At the r2SCAN level, a near-interface Ge dangling-bond defect backed by one Ge and two Si at SiO$_2$ on relaxed Si$_{0.25}$Ge$_{0.75}$(001) (1.4 Å into the Si0.25Ge0.75 from interface 1, total charge 0, reaction: Ge• + H2 → Ge-H + H) (remark: one path at one site in one model; the same calculation in HSE06 missed its lab check) shows a reaction energy referenced to isolated reactants, with the products fully separated of 1.57 eV. According to HISS, near-interface Si dangling bond (back bonds: 2 Si, 1 O) in HfO$_2$ on Si(001) (0.6 Å into the Si from interface 2, the lower (001) face of Si against HfO2, total charge 0, reaction: Si• + H2 → Si-H + H) (remark: one path at one site in one model; the same calculation in HSE06 missed its lab check) has a reaction energy referenced to isolated reactants, with the products fully separated of 0.87 eV.